First-principles data

Hf2FeIr3 (Cmmm) by DFT (r2SCAN) => bulk modulus K 226 GPa